{"compound": "silicon(IV) selenide", "space_group": "I4̄2d, tetragonal", "method": "DD-PBE0", "computed band gap [eV]": 3.49, "expt.": "SiSe2 (phase not stated): band gap 2.4 eV"}
{"compound": "ScGaF6", "space_group": "Fm-3m", "method": "DD-r²SCANH", "computed smallest direct gap [eV]": 13.08}
{"compound": "VZrS3Se", "space_group": "Cm", "method": "PBEsol+SOC", "magnetic moment [μB per atom]": 0.17}
{"compound": "Hf2SnS2Se4", "space_group": "P3m1", "system": "-1% uniaxial strain along [11-20]", "method": "rVV10", "lowest optical phonon at the zone centre (negative if imaginary) [cm⁻¹]": 17.48}
{"compound": "CaLaAuGa", "space_group": "F4̄3m, cubic", "method": "PET-OMat-S (machine-learned potential)", "bulk modulus [GPa]": 52}
{"compound": "TiFeIrIn", "space_group": "F4̄3m, cubic", "method": "PET-OMat-S (machine-learned potential)", "lowest optical phonon at the zone centre (negative if imaginary) [cm⁻¹]": 174.6}
{"compound": "Ta₂Li", "space_group": "P2₁/m, monoclinic", "method": "MACE-MPA-0 (machine-learned potential)", "lowest optical phonon at the zone centre (negative if imaginary) [cm⁻¹]": 52.28}
{"compound": "ZrNbGa4", "space_group": "F-43m", "method": "LDA", "formation energy [eV per atom]": -0.39}
{"compound": "InAlGa₂PSb₃", "space_group": "Cm, monoclinic", "method": "rev-vdW-DF2", "computed band gap [eV]": 0.00}
{"compound": "Ti", "space_group": "P6/mmm", "method": "LDA", "density of states within about 0.2 eV of the Fermi level [states/eV per atom]": 1.044, "mean Fermi velocity [10⁵ m/s]": 2.241}
{"compound": "zinc aluminum selenide", "space_group": "I4̄2m, tetragonal", "method": "LC-ωPBE", "computed band gap [eV]": 7.79, "expt.": "ZnAl2Se4 (I-4): band gap 3.5 eV (single crystal, 298 K)"}
{"compound": "Mg₂HgZn₃Se₆", "space_group": "P3m1, trigonal", "method": "r²SCAN+rVV10", "formation energy [eV per atom]": -0.91}